{"compound": "reconstructed α-cristobalite SiO2(101) with NH2, after replacing 0.6 NH2 per nm² by F", "system": "1.63 nm² cell", "method": "r2SCAN+rVV10", "remark": "the surface is metastable, as it has a lower form", "mean Bader charge of added F bonded to 1 Si [e]": -0.87, "average F–Si bond length of added F bonded to 1 Si [Å]": 1.583}
{"compound": "thermal ALD of Ir on Ir(211) from Ir(EtCp)(cod), then H2", "system": "doses: 10 Pa for 2 s then 100 Pa for 10 s, with 5 s purges, cod: 1,5-cyclooctadiene", "method": "a mean-field microkinetic model on r2SCAN+rVV10//rev-vdW-DF2 (worse than guessing on published processes)", "remark": "this model missed its lab check; every site acts as a step edge in the model; the precursor already loosens a ligand as it lands; the model has no sink for the precursor's carbon, so any that stays limits growth; no growth of Ir; that may be false, as this functional puts deposition too far uphill", "net Ir growth per cycle at 100 °C [atoms/nm²]": 0.00, "net Ir growth per cycle at 200 °C [atoms/nm²]": 0.00, "net Ir growth per cycle at 300 °C [atoms/nm²]": 0.0050}
{"compound": "pyridine adsorbed on graphite(0001)", "system": "coverage 0.77 per nm², intact", "method": "r2SCAN+rVV10", "shortest nonbonded C···C distance between adsorbate and surface [Å]": 3.27}
{"compound": "H2* → 2 H* on Al-terminated Al3Ta(110) at 15.8 Ta nm⁻² precoverage", "system": "1.4 nm² cell", "method": "harmonic transition-state theory on rev-vdW-DF2", "remark": "this method missed its lab check on clean surfaces' barriers", "300 °C reverse rate constant per site at unit coverages, log10(k/s⁻¹)": -2.6, "log10 of the fraction of gas-phase collisions with the surface that lead to reaction at 300 °C": 0.0}
{"compound": "hexagonal boron nitride", "system": "boron-site magnesium complexed with boron-site magnesium, at the measured lattice, charge -1, spin 1/2, about C1 symmetry, nucleus: N with 1 B at 1.38 Å and 2 Mg at 1.92 to 2.00 Å, with the most spin", "method": "r2SCAN on HSE06 geometries", "remark": "this charge is never the stable one", "quadrupolar coupling constant C_Q for nitrogen-14 [MHz]": 4.12, "Voronoi spin population of the atom [electrons]": 0.766}
{"compound": "hydrogen-passivated germanium (001) surface with 2×1 periodicity", "system": "reaction GeH3(g) + H* → GeH4(g) (abstraction by a radical) at a surface Ge atom, 2.56 nm² cell", "method": "HSE06-D3(BJ)//r2SCAN+rVV10 with a ωB97M-V cluster correction", "remark": "not checked against measurements", "binding energy before reaction (negative if bound) [eV]": -0.24, "reaction energy ΔE, separated reactants → separated products [eV]": -0.57, "reaction energy ΔE, separated reactants → adsorbed products (before desorption) [eV]": -0.89, "energy of desorption of the gaseous product [eV]": 0.32}
{"compound": "stack of MoSe2, MoSe2 and WSe2 (bottom to top) in AbA BaB CbC stacking", "system": "sites lettered from the bottom, anions in capitals, strained to a common lattice", "method": "optB86b-vdW", "remark": "not checked against measurements; sensitive to the choice of valence shells", "binding energy per pair of adjacent layers [meV/Å²]": 25.14}
{"compound": "niobium disilicide (NbSi2)", "space_group": "P6_222", "system": "niobium-site vanadium", "method": "r2SCAN", "remark": "not checked against measurements", "V impurity formation energy, referenced to bulk V and bulk Nb [eV]": 0.51}
{"compound": "outward N diffusion at the Si-terminated (112) surface of tetragonal WSi2", "system": "the most weakly bound atom of an adsorbed layer of 9.7 N atoms/nm² (8 per cell), with the others left on the surface, from its most stable site 2.15 to 4.3 Å deep to that up to 2.15 Å deep", "method": "BEEF-vdW on rescaled rev-vdW-DF2 geometries", "remark": "not checked against measurements; the layer reconstructs the surface, and other reconstructions may be lower", "overall activation energy (no ZPE) [eV]": 0.82}
{"compound": "complex of ReHCl4 with SiCl(CH3)3 formed when ReCl5 and SiH(CH3)3 exchange ligands in the gas phase", "system": "triplet", "method": "ωB97M-V//ωB97X-D3(BJ) (ωB97X-V for some structures)", "remark": "not checked against measurements; strong spin-orbit coupling is left out", "H_rel (298 K, separated reactants as zero) [kJ mol⁻¹]": -95.0}
{"compound": "amorphous oxide of Ga and Zn in the atomic ratio 1:1", "system": "O atom (bonded to 1 Ga and 2 Zn; to 1 Ga and 3 Zn without the defect; 3.89 Å from the defect) at interstitial H (charge +1; as a hydroxyl; nearest metals Zn at 2.4 Å, Zn at 2.4 Å, Zn at 2.4 Å, Zn at 2.7 Å and Ga at 2.7 Å)", "method": "r2SCAN", "remark": "such values missed their lab check; a learned potential made the glass", "¹⁷O quadrupole coupling C_Q (eQV_zz/h) [MHz]": -3.95, "electric-field-gradient (EFG) asymmetry η": 0.85}
{"compound": "HfO2:Sc,W (6.25 and 3.12 cat%, respectively) in the monoclinic P21/c phase", "system": "stress-free, one quasi-random Hf29Sc2WO64 cell", "method": "r2SCAN", "remark": "not checked against measurements", "relative energy with respect to the ferroelectric Pca2_1 phase [meV per formula unit]": -60.1}
{"compound": "adsorbed SiH2Cl2 on Si-terminated NiSi2(111) carrying 15.6 pre-adsorbed Ni per nm²", "system": "1.15 nm² cell", "method": "optB88-vdW//rev-vdW-DF2", "remark": "the same calculation in rev-vdW-DF2 missed its lab check on clean surfaces; an adsorbed state may be short-lived; it may split as it lands", "adsorption energy E_ads (negative = bound) [eV]": -1.65}
{"compound": "gas-phase reaction TaF5(NMe3) → TaF5 + NMe3", "method": "a collision-limit estimate on ωB97M(2)//PBE0-D3(BJ)", "remark": "not checked against measurements", "upper-bound log10 k(p→∞) at 200 °C, with k in s⁻¹": 2.1}
{"compound": "Ge-doped GaP (F-43m, 6.25% of Ga sites substituted, 1.5×10²¹ cm⁻³)", "system": "periodic array of neutral dopants, at the undoped r2SCAN lattice, no spin-orbit coupling", "method": "r2SCAN", "remark": "the same calculation in HSE06 missed its lab check; the sampled k-points may miss some valleys", "m*_opt (undoped host + jellium, same electron concentration) [mₑ]": 0.401, "Drude plasma frequency of the pristine host with the same electron concentration and a uniform compensating background [eV]": 2.30}
{"compound": "O interstitial near the Ge(001) interface with GeO2", "system": "0.6 Å into the amorphous GeO2 from interface 1, bonded to 2 Ge at charge 0, bonded to 2 Ge at charge -2, Fermi level at the VBM of Ge, against O2 molecules", "method": "r2SCAN", "remark": "one site in one model; the defect moves or rebonds away from this site; not checked against measurements", "E^f (q = 0) [eV]": -2.49}
{"compound": "intermediate complex on the reactant side of the transition state for the gas-phase insertion BCl3 + GeH2 → BCl2GeH2Cl", "system": "singlet", "method": "r2SCAN-D4//ωB97X-D3(BJ)", "remark": "not checked against measurements", "H_rel (298 K, separated reactants as zero) [kJ mol⁻¹]": -84.5}
{"compound": "a free-standing (01-11) film of 6 cation layers cut from hexagonal (P-3m1) La2O3", "system": "indexed on a 3.9 × 3.9 × 6.1 Å cell, 2×1 cell, with 2 × (O added as a peroxide) on each face per 55 Å² cell", "method": "r2SCAN+rVV10", "remark": "not checked against measurements", "longitudinal surface stress along the 7.86 Å edge of the surface cell (negative if compressive) [N/m]": 1.32, "surface stress component perpendicular to the 7.86 Å axis (positive in tension) [N/m]": 0.62, "absolute shear surface stress along the 7.86 Å lattice vector [N/m]": 0.00}
{"compound": "α-aluminum oxide", "space_group": "R-3c", "system": "oxygen self-interstitial complexed with aluminum-site hafnium, charge +2, spin 1/2, about C1 symmetry, nucleus: O with 1 O at 1.35 Å and 3 Al at 1.90 to 2.14 Å, 1.35 Å from the atom with the most spin", "method": "HSE06", "¹⁷O Fermi contact term [MHz]": -14.0, "axial component of the ¹⁷O hyperfine tensor, (A∥ − A_iso)/2 [MHz]": -29.2, "¹⁷O NQCC [MHz]": -16.4, "EFG asymmetry (V_xx − V_yy)/V_zz": 0.40, "Voronoi spin population of the atom [electrons]": 0.137, "s-projected spin magnetization within the atom's PAW sphere [electrons]": 0.002}
{"compound": "gas-phase ion-pair formation e⁻ + SiCl(OMe)3 → SiCl(OMe)2⁻ + OCH3⁺ (rearranged) + e⁻", "method": "CCSD(T)//ωB97X-D3(BJ)", "remark": "not checked against measurements", "thermochemical threshold at 0 K [eV]": 10.43}
{"compound": "beta-gallium(III) oxide", "space_group": "C2/m", "system": "gallium-site niobium, charge +1, spin 1/2, on the Ga site with 6 O at a mean 2.00 Å, about Cs symmetry, nucleus: Nb with 6 O at 1.97 to 2.14 Å, part of the defect and with the most spin", "method": "HSE06", "remark": "transition-metal guests' couplings missed their lab check; much of the isotropic part may be the PAW potential's error; the PAW potential put a test molecule's isotropic part far off; the orbital term is left out, and may be large", "⁹³Nb HFC principal value (smallest in magnitude) [MHz]": -21.0, "principal component of A(⁹³Nb) with the second-largest absolute value [MHz]": -70.2, "largest-magnitude principal value of the ⁹³Nb hyperfine tensor [MHz]": -361, "core contribution to the ⁹³Nb Fermi contact term [MHz]": -48.9}
{"compound": "protonolysis reaction Sc(OH)Cl2(g) + H2O(g) → Sc(OH)2Cl(g) + HCl(g)", "method": "collision-limit rate theory on r2SCAN-D4//ωB97X-D3(BJ)", "remark": "the same calculation in ωB97M-V missed its lab check on rates; no saddle was found, and the real rate may be far lower; the pair may be trapped as a complex", "log10 k_∞ at 100 °C (upper limit, k_∞ in cm³ molecule⁻¹ s⁻¹)": -14.6, "log10 k_∞ at 200 °C (upper limit, k_∞ in cm³ molecule⁻¹ s⁻¹)": -13.4, "log10 k_∞ at 300 °C (upper limit, k_∞ in cm³ molecule⁻¹ s⁻¹)": -12.6, "log10 k_∞ at 400 °C (upper limit, k_∞ in cm³ molecule⁻¹ s⁻¹)": -12.0}
{"compound": "aqueous conversion of [WO2(C2HO4)(C2O4)(H2O)]⁻ (distorted octahedral, singlet, ligand bound by 3 carboxyl O, protonated at carboxyl O) to [WO2(C2HO4)(C2O4)]⁻ (octahedral, singlet, ligand bound by 4 carboxyl O, protonated at carboxyl O)", "system": "balanced by liquid water; ligand, in any protonation state: oxalate", "method": "r2SCAN-D4/SMD//B3LYP-D4 with no outer waters", "remark": "not checked against measurements", "standard Gibbs energy change at 25 °C [kJ mol⁻¹]": -10.8}
{"compound": "AlN(0001) with 0.75 F per top-layer Al atom", "system": "intact adsorbed SiMe3(NMe2), coverage 1.00 per nm²", "method": "r2SCAN on r2SCAN+rVV10 geometries", "remark": "the slab has an unscreened polarization field; a bond of the surface opens", "adsorbate-induced VL shift vs. the surface before adsorption [eV]": -0.40}